Computed values

CaMgO<sub>6</sub>Te<sub>2</sub> in C2/c
functional: HSE06
ε<sub>∞</sub>: 3.11
refractive index n: 1.76
birefringence: 0.086
sub-bandgap reflectance: 0.077
electronic polarizability volume: 16.3 Å³ per formula unit

B<sub>2</sub>BaFe<sub>2</sub>O<sub>7</sub> in R32
functional: r2SCAN+U and HSE06
ε<sub>∞</sub>: 2.88
lattice contribution to the permittivity ε<sub>latt</sub>: 4.02
refractive index n: 1.70
birefringence: 0.060
sub-bandgap reflectance: 0.067
electronic polarizability volume: 17.9 Å³ per formula unit

Ca3VN3 in Cmcm
functional: r2SCAN
ε<sub>∞</sub>: 7.39
lattice contribution to the permittivity ε<sub>latt</sub>: 10.2
refractive index n: 2.72
birefringence: 0.903
sub-bandgap reflectance: 0.214
electronic polarizability volume: 18.0 Å³ per formula unit

CaF<sub>7</sub>P in P-1
functional: r2SCAN
ε<sub>∞</sub>: 2.02
lattice contribution to the permittivity ε<sub>latt</sub>: 3.74
refractive index n: 1.42
birefringence: 0.017
sub-bandgap reflectance: 0.030
electronic polarizability volume: 6.41 Å³ per formula unit

La<sub>2</sub>O<sub>10</sub>Ti<sub>3</sub>Zn in I-4m2
functional: r2SCAN
ε<sub>∞</sub>: 5.28
lattice contribution to the permittivity ε<sub>latt</sub>: 76.6
refractive index n: 2.30
birefringence: 0.075
sub-bandgap reflectance: 0.155
electronic polarizability volume: 27.6 Å³ per formula unit

AlB<sub>4</sub>H<sub>16</sub>K in Fddd
functional: r2SCAN
ε<sub>∞</sub>: 2.35
refractive index n: 1.53
birefringence: 0.070
sub-bandgap reflectance: 0.044
electronic polarizability volume: 16.0 Å³ per formula unit
maximum polar LO phonon wavenumber: 2581 cm⁻¹

GeMnO<sub>6</sub>Sn in P4<sub>2</sub>nm
functional: r2SCAN+U and HSE06
ε<sub>∞</sub>: 5.26
lattice contribution to the permittivity ε<sub>latt</sub>: 10.3
refractive index n: 2.29
birefringence: 0.159
sub-bandgap reflectance: 0.154
electronic polarizability volume: 12.9 Å³ per formula unit

BaCa2MgSi2O8 in P-3
functional: HSE06
ε<sub>∞</sub>: 3.04
refractive index n: 1.74
birefringence: 0.030
sub-bandgap reflectance: 0.073
electronic polarizability volume: 16.7 Å³ per formula unit

KScMo2O8 in P-3m1
functional: r2SCAN
ε<sub>∞</sub>: 3.13
lattice contribution to the permittivity ε<sub>latt</sub>: 5.22
refractive index n: 1.77
birefringence: 0.075
sub-bandgap reflectance: 0.077
electronic polarizability volume: 20.6 Å³ per formula unit

NP<sub>3</sub>Sr<sub>6</sub> in R-3
functional: r2SCAN and r2SCAN+rVV10
ε<sub>∞</sub>: 5.98
lattice contribution to the permittivity ε<sub>latt</sub>: 6.15
refractive index n: 2.44
birefringence: 0.028
sub-bandgap reflectance: 0.176
electronic polarizability volume: 46.5 Å³ per formula unit

CoKO<sub>2</sub> in P4/nmm
functional: r2SCAN+U and HSE06
ε<sub>∞</sub>: 3.62
lattice contribution to the permittivity ε<sub>latt</sub>: 4.82
refractive index n: 1.90
birefringence: 0.039
sub-bandgap reflectance: 0.097
electronic polarizability volume: 6.36 Å³ per formula unit

orthorhombic gadolinium indate
functional: r2SCAN and HSE06
ε<sub>∞</sub>: 4.15
lattice contribution to the permittivity ε<sub>latt</sub>: 22.4
refractive index n: 2.04
birefringence: 0.044
sub-bandgap reflectance: 0.117
electronic polarizability volume: 8.07 Å³ per formula unit

BiScTe<sub>3</sub> in R3m
functional: HSE06
ε<sub>∞</sub>: 13.8
refractive index n: 3.72
birefringence: 0.502
sub-bandgap reflectance: 0.332
electronic polarizability volume: 31.2 Å³ per formula unit

IrK<sub>2</sub>O<sub>7</sub>Sm<sub>2</sub> in R-3c
functional: r2SCAN and HSE06
ε<sub>∞</sub>: 4.54
lattice contribution to the permittivity ε<sub>latt</sub>: 9.52
refractive index n: 2.13
birefringence: 0.146
sub-bandgap reflectance: 0.131
electronic polarizability volume: 22.4 Å³ per formula unit

Cd<sub>4</sub>HgS<sub>5</sub> in R3m
functional: r2SCAN and r2SCAN+rVV10
ε<sub>∞</sub>: 6.19
lattice contribution to the permittivity ε<sub>latt</sub>: 4.74
refractive index n: 2.49
birefringence: 0.048
sub-bandgap reflectance: 0.182
electronic polarizability volume: 38.0 Å³ per formula unit

GeInO<sub>6</sub>Sb in P4<sub>2</sub>nm
functional: HSE06
ε<sub>∞</sub>: 3.98
refractive index n: 2.00
birefringence: 0.085
sub-bandgap reflectance: 0.110
electronic polarizability volume: 12.0 Å³ per formula unit

CaF<sub>8</sub>Sb<sub>2</sub> in C2/m
functional: HSE06
ε<sub>∞</sub>: 2.50
refractive index n: 1.58
birefringence: 0.078
sub-bandgap reflectance: 0.051
electronic polarizability volume: 13.6 Å³ per formula unit

BaMn2Sb2 in I4/mmm
functional: r2SCAN+rVV10 and HSE06
ε<sub>∞</sub>: 11.5
lattice contribution to the permittivity ε<sub>latt</sub>: 9.05
refractive index n: 3.40
birefringence: 0.110
sub-bandgap reflectance: 0.297
electronic polarizability volume: 25.6 Å³ per formula unit

Ba<sub>3</sub>S<sub>5</sub>V in Pnma
functional: HSE06
ε<sub>∞</sub>: 5.45
refractive index n: 2.33
birefringence: 0.045
sub-bandgap reflectance: 0.160
electronic polarizability volume: 35.2 Å³ per formula unit

MoO<sub>12</sub>Sc<sub>6</sub> in R-3
functional: HSE06
ε<sub>∞</sub>: 4.64
refractive index n: 2.15
birefringence: 0.048
sub-bandgap reflectance: 0.134
electronic polarizability volume: 28.1 Å³ per formula unit

BiGaS3 in Ama2
functional: r2SCAN and r2SCAN+rVV10
ε<sub>∞</sub>: 6.84
lattice contribution to the permittivity ε<sub>latt</sub>: 8.87
refractive index n: 2.62
birefringence: 0.457
sub-bandgap reflectance: 0.200
electronic polarizability volume: 20.1 Å³ per formula unit

FeKMo<sub>2</sub>O<sub>8</sub> in P-3m1
functional: r2SCAN+U and HSE06
ε<sub>∞</sub>: 3.35
lattice contribution to the permittivity ε<sub>latt</sub>: 5.55
refractive index n: 1.83
birefringence: 0.107
sub-bandgap reflectance: 0.086
electronic polarizability volume: 20.8 Å³ per formula unit

F<sub>6</sub>Hg<sub>4</sub>O in P6<sub>3</sub>mc
functional: HSE06
ε<sub>∞</sub>: 3.57
refractive index n: 1.89
birefringence: 0.020
sub-bandgap reflectance: 0.095
electronic polarizability volume: 17.4 Å³ per formula unit

bismuth copper oxytelluride (BiCuOTe) in P4/nmm
functional: HSE06
ε<sub>∞</sub>: 13.5
refractive index n: 3.68
birefringence: 0.257
sub-bandgap reflectance: 0.328
electronic polarizability volume: 15.1 Å³ per formula unit

bornhardtite (tricobalt tetraselenide)
functional: r2SCAN and HSE06
ε<sub>∞</sub>: 13.6
lattice contribution to the permittivity ε<sub>latt</sub>: 1.10
refractive index n: 3.68
birefringence: 0.000
sub-bandgap reflectance: 0.328
electronic polarizability volume: 24.0 Å³ per formula unit

CrV3O9 in C2/c
functional: r2SCAN+U and HSE06
ε<sub>∞</sub>: 4.04
lattice contribution to the permittivity ε<sub>latt</sub>: 4.72
refractive index n: 2.01
birefringence: 0.032
sub-bandgap reflectance: 0.113
electronic polarizability volume: 23.4 Å³ per formula unit

Bi<sub>2</sub>ClHoO<sub>4</sub> in P4/mmm
functional: HSE06
ε<sub>∞</sub>: 4.85
refractive index n: 2.20
birefringence: 0.141
sub-bandgap reflectance: 0.141
electronic polarizability volume: 17.8 Å³ per formula unit

SrMn2P2 in I4/mmm
functional: r2SCAN and HSE06
ε<sub>∞</sub>: 10.0
lattice contribution to the permittivity ε<sub>latt</sub>: 10.8
refractive index n: 3.16
birefringence: 0.122
sub-bandgap reflectance: 0.270
electronic polarizability volume: 17.7 Å³ per formula unit

KSnAs in P63mc
functional: HSE06
ε<sub>∞</sub>: 8.68
refractive index n: 2.95
birefringence: 0.687
sub-bandgap reflectance: 0.243
electronic polarizability volume: 16.0 Å³ per formula unit

lithium niobite (LiNbO<sub>2</sub>) in R3m
functional: HSE06
ε<sub>∞</sub>: 8.05
refractive index n: 2.84
birefringence: 1.322
sub-bandgap reflectance: 0.229
electronic polarizability volume: 6.45 Å³ per formula unit

kanonaite (AlMnO<sub>5</sub>Si)
functional: HSE06
ε<sub>∞</sub>: 3.08
refractive index n: 1.76
birefringence: 0.143
sub-bandgap reflectance: 0.075
electronic polarizability volume: 9.00 Å³ per formula unit

copper bismuth oxide (Bi<sub>2</sub>CuO<sub>4</sub>) in I4cm
functional: r2SCAN and HSE06
ε<sub>∞</sub>: 5.34
lattice contribution to the permittivity ε<sub>latt</sub>: 6.95
refractive index n: 2.31
birefringence: 0.019
sub-bandgap reflectance: 0.157
electronic polarizability volume: 15.3 Å³ per formula unit